DFT results

Formula  Symmetry  Method  net spin moment [Bohr magnetons per atom]
zinc-blende mercury selenide  F-43m  PBEsol  0.00
RbPb4CuTe5 (rubidium lead copper telluride)  I-4  r2SCAN  0.00